First-principles data

Compound & Space group & Case & Theory & Remark & Result \\
\hline
the gas-phase ion-pair formation e⁻ + HfF(NMe2) → HfF⁺ + NMe2⁻ + e⁻ & - & - & CCSD(T)//ωB97X-D3(BJ) & not checked against measurements & minimum energy thermochemically required for the reaction at 0 K 10.70 eV \\
glassy InGaZnO$_4$ & - & Zn atom (neighbours O at 1.99, 2.02 and 2.16 Å; H at 1.72 and 1.96 Å; nearest metal In at 2.87 Å; 1.72 Å from the defect) at an O vacancy holding two H (charge 0; as two H on metals; the missing O was bonded to 3 In and 1 Zn; nearest metals In at 1.8 Å, Zn at 2.0 Å, In at 2.2 Å, In at 2.6 Å and Ga at 3.5 Å) & r2SCAN ΔSCF & not checked against measurements; a learned potential made the glass; includes a lasting rearrangement of the glass & XPS chemical shift ΔE$_b$ of the Zn 2p level relative to its mean in the defect-free film 0.65 eV \\
zinc-blende Si$_{0.5}$Ge$_{0.5}$ & - & Ge-site B paired with a missing Si atom, an ordered alloy, charge +1, atom: Ge with 3 Si at 2.39 to 2.42 Å, 2.3 Å from the defect & DFT-r2SCAN & - & QTAIM atomic charge of Ge in the ground state -0.28 e \\
the reaction NiCp(NO)(g) + 4 Al(CH3)3(g) → NiAl3(s) + AlCp(g) + HCN(g) + CO(g) + 5/2 H2(g) + 10 CH3(g) & - & - & ωB97M(2) with measured sublimation enthalpies and rev-vdW-DF2's formation energy of the solid & the same calculation in ωB97M-V missed its lab check & ΔH(298 K) of reaction 17.61 eV \\
subsurface interstitial S under the Ir(111) surface & - & 1.7 S atoms/nm², most stable site 2.15 to 4.3 Å deep & RPBE on rescaled rev-vdW-DF2 geometries & the same calculation in rev-vdW-DF2 missed its lab check on pure metals; a host atom moved far off its site & E$_{abs}$ (S reference: H$_2$S(g) − H$_2$(g), exothermic if < 0) 4.61 eV; energy relative to the adsorbed state S* 6.45 eV \\
AlN(0001) with 75% of the surface Al atoms bearing NH$_2$ and 25% bearing NH$_3$ & - & reaction N-H* + Mo(NtBu)2(NMe2)2 → N-Mo(NtBu)2(NMe2)* + HNMe2 (Mo(NtBu)2(NMe2)2 = bis(tert-butylimido)bis(dimethylamido)molybdenum), surface cell area 1.00 nm² & rev-vdW-DF2//r2SCAN+rVV10 & r2SCAN+rVV10 missed its lab check on barriers; a lower path may exist; the polar slab has an unscreened field & apparent barrier (transition state vs. separated reactants) 0.48 eV \\
Al/Rh-terminated RhAl(110) with adsorbed CH$_2$CCH & - & - & rev-vdW-DF2 & - & q$_{ads}$ (Bader) -0.98 e; ΔWF on adsorption, 1.01 nm² per adsorbate -0.56 eV; highest harmonic wavenumber of the adsorbate 3101 cm-1 \\
D024 ZrPt$_3$ & P6$_3$/mmc & at the r2SCAN equilibrium geometry & DFT-HSE06 & - & average Fermi velocity 6.50 ×10⁵ m/s \\
Al substituting for Hf at the 180° domain wall on (100) in ferroelectric orthorhombic (Pca2_1) HfO$_2$ & - & tetragonal order retained and polar layers in registry across the DW, defect charge -1, site (0, 0, 0) of the nonpolar reference cell, 1 defect/51 Å² of DW & r2SCAN on r2SCAN+rVV10 geometries & not checked against measurements; the fixed cell favours places midway through a step; uncorrected for its images' field, which can attract the wall & defect-to-DW binding energy (positive means attraction) 0.066 eV \\
Hf in place of one Al atom 4.1 Å below the Al/Co-terminated CoAl(110) surface & - & - & rev-vdW-DF2 & - & Δz of Hf from the topmost clean-surface atoms (positive outward) -4.07 Å; Hf offset from the lattice site 0.05 Å; Hf–Co nearest-neighbour distance 2.51 Å; Hf–Al nearest-neighbour distance 2.87 Å; Bader charge on Hf 1.21 e; maximum host-atom displacement 0.12 Å \\
elementary step BH$_2$Br* + * → BH$_2$* + Br* on Mo(110) & - & - & harmonic transition-state theory on r2SCAN+rVV10//rev-vdW-DF2 & the same calculation in rev-vdW-DF2 missed its lab check on barriers; the saddle is mainly another motion than the bond's breaking & base-10 logarithm of the forward reaction rate constant in s⁻¹ at 200 °C 12.1; base-10 logarithm of the forward reaction rate constant in s⁻¹ at 300 °C 12.2; base-10 logarithm of the forward reaction rate constant in s⁻¹ at 400 °C 12.2; log10 of the backward rate constant in site⁻¹ s⁻¹ at 300 °C and unit coverages 1.3; log10 of the reaction probability per incident gas molecule at 300 °C 0.0 \\
gas-phase ion-pair formation e⁻ + Si(NEt2)(OMe)3 → Si(NEt2)(OMe)2⁺ + OCH3⁻ + e⁻ & - & - & ωB97M-V//ωB97X-D3(BJ) & not checked against measurements & minimum energy thermochemically required for the reaction at 0 K 9.23 eV \\
gaseous HOCHCH2OH & - & - & ωB97M-V//ωB97X-D3(BJ) & not checked against measurements & AIE 6.56 eV \\
amorphous multicomponent oxide with In, Ga and Zn cations in a mole ratio of 10:1:1 & - & O atom (of a hydroxyl; neighbours In at 2.08 Å (which has 5 O), In at 2.13 Å (6 O); H at 0.970 Å; 0.97 Å from the defect) at interstitial H (charge +1; as a hydroxyl; nearest metals In at 2.5 Å, In at 2.7 Å, Ga at 2.7 Å, In at 2.8 Å and In at 2.9 Å) & r2SCAN ΔSCF & a learned potential made the glass; includes a lasting rearrangement of the glass; without the cell's charged background, about 0.2 eV higher per unit of positive charge & XPS chemical shift ΔE$_b$ of the O 1s level relative to its mean in the defect-free film 1.44 eV \\
HfSiO$_4$ (hafnium(IV) silicate) & I4$_1$/amd & missing Hf atom, net spin moment: 0 μB for charge 0, 1 μB for charge -1 & HISS & one charge is never the lowest (negative U); this method missed its lab check & charge-state transition level (0/1-) referenced to the VBM 2.50 eV; charge-state transition level (0/1-) under the CBM 5.71 eV \\
4H-carborundum & - & Si-site Ca, lowest-energy configuration for each charge state & DFT-HSE06 & the spin is unsure; not checked against measurements & formation energy change ΔE$_{form}$ of the defect in charge state 0 for a -1.5% hydrostatic change in cell volume 294 meV; formation energy change ΔE$_{form}$ of the defect in charge state 0 for a +1.5% hydrostatic change in cell volume -290 meV; formation enthalpy change of the defect in charge state 0 with -2% equibiaxial strain in the (001) plane 752 meV; formation enthalpy change of the defect in charge state 0 with +2% equibiaxial strain in the (001) plane -780 meV; strain-induced shift in formation energy for the lowest-energy defect orientation, uniaxial stress along [100], -1% strain, q = 0 144 meV; strain-induced shift in formation energy for the lowest-energy defect orientation, uniaxial stress along [100], +1% strain, q = 0 -160 meV \\
MoF6 adsorbed on hydroxylated anatase TiO2(001), with 4.7 terminal OH per nm² & - & coverage 0.78 per nm², intact & r2SCAN+rVV10 & the real surface's reconstruction is left out; at best metastable, as a reacted form is lower in r2SCAN+rVV10 & adsorbate net charge from Bader analysis -0.44 e; adsorption-induced vacuum level shift 0.33 eV \\
Re single atom + 2 V_S (adjacent, both top layer) in free-standing 1H-MoS$_2$ monolayer & - & - & HSE06+rVV10 on r2SCAN+rVV10 geometries & the same calculation in r2SCAN+rVV10 missed its lab check; a lower state that displaces an atom of the sheet isn't counted & energy at the most stable site relative to an adatom on the pristine sheet -3.47 eV \\
fluorinated monoclinic HfO2(-111), with 18.3 F per nm² & - & surface Hf atom (bonded to 3 O and 3 F, and to N of the adsorbate; 2.2 Å below the adsorbate-free surface's top heavy atom) beside intact adsorbed aniline, coverage 0.76 per nm² & r2SCAN on r2SCAN+rVV10 geometries & the surface is metastable, as it has a lower form; a bond of the surface opens; less sure, as electrons probably drifted into a level that the hole pulls down & atoms-in-molecules (AIM) charge on Hf with the core vacancy present and its charge counted 2.76 e \\
planar-constrained layered hexagonal phase of AlN with 4.17% of the cations replaced by Be and 4.17% of the anions by O & - & zero stress, one Al$_{46}$Be$_2$N$_{46}$O$_2$ special quasirandom structure (SQS) & DFT-PBEsol & not checked against measurements & energy relative to the wurtzite phase 189.6 meV per formula unit \\
atomic Cl adsorbed on Al-terminated θ-CuAl2(001) precovered with 8.2 Cl per nm² & - & supercell area of 1.46 nm² & rev-vdW-DF2 & the surface itself rearranges & q$_{ads}$ (Bader) -0.84 e; work function change upon adsorption, ΔΦ 0.12 eV; highest harmonic wavenumber of the adsorbate 263 cm-1 \\
α-AlF$_3$(01-12) with an added AlF$_3$ monomer & - & reaction Al* + 3 F* + C2H6(g) → AlF2(C2H5)(g) + HF(g) at the added Al atom (originally bonded to 5 F), 1.92 nm² supercell & RPBE//r2SCAN+rVV10 & r2SCAN+rVV10 missed its lab check on which materials etch & overall energy of reaction per atom etched 3.56 eV \\
a (110) superlattice of rock-salt SrO and BaO & - & 2 and 2 cation planes in turn, stress-free, space group Pmmn, pseudocubic axes a ≤ b & PBEsol on r2SCAN+rVV10 geometries & not checked against measurements & avg. O Born effective charge (BEC, aa component) -2.60 e; avg. O Born effective charge (BEC, bb component) -2.60 e; average dynamical effective charge of oxygen in the c direction -2.64 e \\
surface reaction AlH$_3$Br* + TiBr$_3$* → TiHBr$_3$* + AlH$_2$Br* on the Al-terminated γ-TiAl(110) surface & - & - & harmonic transition-state theory on optB88-vdW//rev-vdW-DF2 & the same calculation in rev-vdW-DF2 missed its lab check on barriers; a bond is so stretched that an adsorbate may be little more than its pieces; further bonds break past the saddle & common logarithm of the rate constant of the forward reaction in s⁻¹ per site, at 200 °C and unit coverages 11.6; common logarithm of the rate constant of the forward reaction in s⁻¹ per site, at 300 °C and unit coverages 11.8; common logarithm of the rate constant of the forward reaction in s⁻¹ per site, at 400 °C and unit coverages 11.9; log10 of the backward rate constant in site⁻¹ s⁻¹ at 300 °C and unit coverages 10.4 \\